Simulation summary

Ga4Te3Se in P3m1, +2% uniaxial strain along [0001] | PBE+D3(BJ) (remark: doubtful) | mean electron effective mass: 0.27 electron masses